DFT (r2SCAN) gives LaCuSn2 [Cmcm] an ε_2^inter(3 eV) of 16 and an ε_2^inter(5 eV) of 9.3. DFT (r2SCAN) gives Sr₃Ca₂Pd₂ [C2/m, no. 12] an ε_2^inter(0.5 eV) of 59, an ε_2^inter(0.75 eV) of 50, an ε_2^inter(1 eV) of 40, an ε_2^inter(1.25 eV) of 24, an ε_2^inter(1.5 eV) of 15 and an ε_2^inter(2 eV) of 6.8.